Computed values

the reaction CCHCHC(C)O* → CHCHC* + CCO* on Rh(211) by optB88-vdW//rev-vdW-DF2 (remark: the same calculation in rev-vdW-DF2 missed its lab check) => activation energy from the adsorbed reactant 1.04 eV
the reaction SiClN(C(CH3)(NCH3))(CH3)* → SiN(C(CH3)(NCH3))(CH3)* + Cl* on Si-terminated CoSi2(111) by rev-vdW-DF2 (remark: this method missed its lab check) => activation energy from the adsorbed reactant 1.28 eV
the reaction CHNH* → HCN* + H* on Si-terminated NiSi2(111) by optB88-vdW//rev-vdW-DF2 (remark: the same calculation in rev-vdW-DF2 missed its lab check) => activation energy from the adsorbed reactant 1.53 eV
loss of one O atom from adsorbed MoOCl$_{4}$ to the Mo(321) surface, leaving MoCl$_{4}$* and O*, at a hydrogen precoverage of 10.8 atoms per nm², 1.11 nm² surface supercell by optB88-vdW//rev-vdW-DF2 (remark: the same calculation in rev-vdW-DF2 missed its lab check on clean surfaces' barriers; it may split as it lands; the barrier may be too high, as the path starts above the reactants' lowest state; the layer rearranges into a higher form than its reference, and a lower one may exist; further bonds break past the saddle) => activation energy from the adsorbed reactant 0.37 eV
H-transfer step from adsorbed CCHCH$_{2}$CHCCHCH$_{2}$CO to the Ir(111) surface, CCHCH$_{2}$CHCCHCH$_{2}$CO* → CCHCH$_{2}$CHCCCH$_{2}$CO* + H* by rev-vdW-DF2 (remark: this method missed its lab check) => activation energy from the adsorbed reactant 0.63 eV
the reaction CH3CHCHC* → CH2CHCHC* + H* on Si-terminated C54-TiSi2(111) by r²SCAN+rVV10//rev-vdW-DF2 (remark: the same calculation in rev-vdW-DF2 missed its lab check; the surface itself rearranges) => activation energy from the adsorbed reactant 1.33 eV
elementary step SiCl$_{3}$OH* + * → SiCl$_{3}$* + OH* on tetragonal MoSi$_{2}$(112) with Si termination by r²SCAN+rVV10//rev-vdW-DF2 (remark: the same calculation in rev-vdW-DF2 missed its lab check) => activation energy from the adsorbed reactant 0.93 eV, E$_{a}$,app (from the gas-phase reactant) 0.34 eV
the reaction SiH3Br* → SiH3* + Br* on W(110) by rev-vdW-DF2 (remark: this method missed its lab check; it probably has a faster way to split; the saddle is mainly another motion than the bond's breaking; further bonds break past the saddle) => activation energy from the adsorbed reactant 0.06 eV, E$_{a}$,app (from the gas-phase reactant) -2.72 eV
MoO(OH)* → Mo(OH)* + O* on the Mo/N-terminated β-Mo$_{2}$N(001) surface by optB88-vdW//rev-vdW-DF2 (remark: the same calculation in rev-vdW-DF2 missed its lab check) => activation energy from the adsorbed reactant 1.88 eV
H-transfer step from adsorbed CH$_{3}$CC to the Ru(0001) surface, CH$_{3}$CC* → CH$_{2}$CC* + H* by RPBE//rev-vdW-DF2 => activation energy from the adsorbed reactant 0.92 eV
decomposition CO$_{2}$* → CO* + O* over Si-terminated PtSi(011), indexed with b < a < c by r²SCAN+rVV10//rev-vdW-DF2 (remark: the same calculation in rev-vdW-DF2 missed its lab check) => activation energy from the adsorbed reactant 0.35 eV, E$_{a}$,app (from the gas-phase reactant) -0.35 eV
surface reaction CH$_{2}$CHNH_ads → CH$_{2}$CHN_ads + H_ads on NiAl(110), Al/Ni termination by RPBE//rev-vdW-DF2 => activation energy from the adsorbed reactant 0.90 eV
the reaction CH3I* → CH3* + I* on Ni/Si-terminated NiSi(111) by optB88-vdW//rev-vdW-DF2 (remark: the same calculation in rev-vdW-DF2 missed its lab check) => activation energy from the adsorbed reactant 0.61 eV, E$_{a}$,app (from the gas-phase reactant) -0.03 eV
reaction Ta((CH3)3CN)(N(CH3)2)* → Ta(N(CH3)2)* + (CH3)3CN* on Al-terminated Al3Ta(110) by optB88-vdW//rev-vdW-DF2 (remark: the same calculation in rev-vdW-DF2 missed its lab check) => activation energy from the adsorbed reactant 1.72 eV
the reaction TiCp(NH)Cl* → TiCpCl* + NH* on N/Ti-terminated TiN(100) by optB88-vdW//rev-vdW-DF2 (remark: the same calculation in rev-vdW-DF2 missed its lab check) => activation energy from the adsorbed reactant 2.42 eV
reaction AlH(CH3)2* → Al(CH3)2* + H* on Al-terminated θ-CuAl2(001) precovered with 2.2 acac per nm², 1.83 nm² cell, acac: acetylacetonate by rev-vdW-DF2 (remark: this method missed its lab check on clean surfaces' barriers; the surface itself rearranges; the layer rearranges into a lower form than its reference; the layer has a lower arrangement that the search missed; counts from the reactant's rearranged layer) => activation energy from the adsorbed reactant 0.51 eV